Formula & Space group & Case & Functional & Remark & Result \\
\hline
wurtzite Al$_{0.75}$Sc$_{0.25}$N doped with Be on 6.25% of cation sites and charge-compensated by vacancies on 2.08% of the N sites & - & stress-free, Al$_{33}$Sc$_{12}$Be$_3$N$_{47}$ SQS supercell, one configuration & r²SCAN+rVV10 & this method missed its lab check & optical dielectric constant normal to the c-axis 4.80; high-frequency dielectric constant parallel to the c axis 5.05 \\
gaseous NbH⁺ & - & quartet, cation of: niobium monohydride & ωB97X-D3(BJ) & - & zero-point energy 0.116 eV; ω$_{harm}$ 1878 cm⁻¹ \\
uncovered (111) face of copper & - & C atom (bonded to N and 2 C; C-N 1.37 Å, C-C 1.40 to 1.41 Å) of intact adsorbed benzotriazole, coverage = 1.14/nm2 & r²SCAN ΔSCF on r²SCAN+rVV10 geometries & its lab check passed, but had no case like this & BE(C 1s) relative to the Fermi edge with single-line experimental calibration 285.80 eV \\
W & Im$\bar{3}$m, No. 229 & randomly located nitrogen interstitial defects (N_i), 12.0 defects per 100 lattice sites, static lattice, directionally averaged & LDA + Kubo-Greenwood on PBEsol geometries & not checked against measurements; spin-orbit coupling, which is left out, would probably raise it & electrical resistivity in the T → 0 limit 62.5 uOhm cm; ratio of residual resistivity ρ$_0$ to defect content 5.2 μΩ cm per % of sites \\
lutetium nickel germanide LuNiGe$_3$ & Cmmm, No. 65 & r2SCAN-optimized geometry with lattice parameters c < a < b & r2SCAN meta-GGA & - & product of bulk resistivity and electron mean free path for current along a, with constant mean free path 15.0 ×10⁻¹⁶ Ω m²; resistivity–mean free path product for transport along b, constant-λ approximation 54.2 ×10⁻¹⁶ Ω m²; product of bulk resistivity and electron mean free path for current along c, with constant mean free path 16.4 ×10⁻¹⁶ Ω m²; ρ×λ figure of merit (constant mean free path, from the isotropic average of the conductivity tensor) 20.5 ×10⁻¹⁶ Ω m² \\
amorphous In-Zn oxide (In:Zn = 1:2) & - & Zn atom (bonded to 4 O; 3.98 Å from the defect) at an O vacancy holding two H (charge +2; as one H on metal and a hydroxyl; the missing O was bonded to 2 In and 2 Zn; nearest metals Zn at 2.0 Å, In at 2.1 Å, In at 2.6 Å, Zn at 3.0 Å and Zn at 3.0 Å) & HSE06 on r²SCAN geometries & such values missed their lab check; a learned potential made the glass & ⁶⁷Zn quadrupole coupling C_Q (eQV_zz/h) 25.7 MHz \\
gas-phase dissociative ionization e⁻ + dmp → (CH3)2NCH2CH2CH + H⁺ + 2 e⁻ & - & parent molecule: 3-dimethylaminopropyl radical & r²SCAN-D4//ωB97X-D3(BJ) & not checked against measurements; a ground state's spin is unsure & thermochemical threshold at 0 K 18.09 eV \\
baddeleyite-type HfO$_2$ & - & C interstitial (C$_{\mathrm{i}}$), total magnetic moment 1 μB for q = +3 and 0 μB for q = +2, metastable configuration at q = +2 & HISS & one charge is never the lowest (negative U); such values missed their lab check & energy released on relaxing charge state +3 from the equilibrium geometry of charge state +2 to its own 2.04 eV; Huang–Rhys factor S for relaxation in charge state +3 from the geometry of charge state +2 53; effective phonon frequency ħΩ for charge state +3 in the +3/+2 configuration coordinate diagram 35 meV; energy released on relaxing charge state +2 from the equilibrium geometry of charge state +3 to its own 2.01 eV; Huang–Rhys factor S for relaxation in charge state +2 from the geometry of charge state +3 47; effective phonon frequency ħΩ for charge state +2 in the +3/+2 configuration coordinate diagram 39 meV \\
gas-phase dissociation TiF3(NMe2) → TiF2(NMe2) + F & - & - & r²SCAN-D4//ωB97X-D3(BJ) & not checked against measurements & BDE at 0 K 6.07 eV \\
a-InGaZnO (In:Ga:Zn = 2:1:1) & - & O atom (bonded to 2 In and 1 Ga; 3.37 Å from the defect) at an O vacancy holding two H (charge +2; as one H on metal and a hydroxyl; the missing O was bonded to 3 In; nearest metals In at 1.9 Å, In at 2.1 Å, In at 2.3 Å, In at 3.1 Å and Ga at 3.3 Å) & HSE06 on r²SCAN geometries & such values missed their lab check; a learned potential made the glass & ¹⁷O quadrupole coupling constant (C_Q) 4.70 MHz \\
isolated neutral Sn–Hf atom pair & - & energies in the center-of-mass system, collision at zero impact parameter, lowest state found & scalar-relativistic CCSD(T) & not checked against measurements; lacks spin-orbit coupling, which matters here & turning-point distance for a collision energy of 1 eV 2.061 angstrom; turning-point distance for a collision energy of 3 eV 1.965 angstrom; turning-point distance for a collision energy of 10 eV 1.771 angstrom; turning-point distance for a collision energy of 30 eV 1.532 angstrom; turning-point distance for a collision energy of 100 eV 1.240 angstrom \\
bare Si(001) slab with the (2×1) reconstruction & - & band of the bend of SiH bonded to two Cl and Ge (the higher in wavenumber of 2 such; one mode per cell) at the reacting site after the step SiH2Cl2(g) → SiHCl2* + H* (at the two atoms of one dimer (bare Ge and bare Ge)), A$_{cell}$ = 2.4 nm² & DFT (PBEsol) & the product may have lower forms & band position (harmonic approximation) 736 cm⁻¹ \\
interstitial H in amorphous In-Ga-Zn oxide (In:Ga:Zn = 2:2:1) & - & charge +1, as a hydroxyl whose O is bonded to Ga at 1.99 Å, In at 2.24 Å, In at 2.25 Å, with the next O 1.91 Å from H & r2SCAN meta-GGA & a learned potential made the glass; this method's wavenumbers just missed their lab check & harmonic O-H stretching frequency 3323 cm⁻¹; d(O–H) 0.988 angstrom; Bader atomic charge of H 0.62 e \\
GaAs (space group F-43m) doped with 8.1×10²⁰ cm⁻³ Sn occupying 3.7% of the Ga sublattice & - & periodic dopants in the neutral charge state, lattice vectors of the r2SCAN-relaxed undoped host, spin-orbit effects omitted & LAK on r²SCAN geometries & not checked against measurements & Fermi level position above the conduction band edge of the undoped host in the rigid-band approximation (RBA) at the same electron count 0.620 eV; DOS(E$_F$) of the pristine host under equivalent rigid-band electron doping 5.5e+21 per eV per cm³ \\
Fe-doped polar orthorhombic ZrO$_2$ (Pca2₁) with Fe on 12.5% of cation sites and charge-compensating vacancies on 3.12% of O sites & - & no applied stress, random alloy modelled by one Zr$_{28}$Fe$_4$O$_{62}$ SQS, single-domain, axis convention: 1 the longest axis, 3 parallel to P on the fluorite-referenced branch & DFT (PBEsol) & not checked against measurements & piezoelectric tensor element e33 -1.54 C/m²; piezoelectric tensor element e31 -1.40 C/m²; piezoelectric tensor element e32 -2.03 C/m²; piezoelectric tensor element e15 -0.11 C/m²; piezoelectric tensor element e24 0.69 C/m² \\
Ta(HBr)NBr$_3$ on N-terminated ε-TaN(10$\bar{1}$1) & - & - & r²SCAN+rVV10//rev-vdW-DF2 & the same calculation in rev-vdW-DF2 missed its lab check; some starts fell apart, so it may be short-lived & ΔE$_f$ [Ta(s), HBr(g), NH$_3$(g), H$_2$(g) reference] -7.93 eV \\